Computed values

When tetragonal Be<sub>5</sub>P<sub>4</sub>N<sub>10</sub> (P-4) is calculated with PBE, the ρ is 3.24 g/cc, the formation energy ΔE<sub>cp</sub> relative to the most competing phases is 74 meV/atom and the cohesive energy is 5.28 eV/atom.
We ran r2SCAN on monoclinic CuMnO(PO<sub>4</sub>) (C2/c) (remark: the magnetic order is undecided) and found that its largest local moment is 3.30 μB, its magnetization is 0.40 T and its energetic preference for ferromagnetism over the lowest-lying alternative ordering is -29 meV per magnetic atom.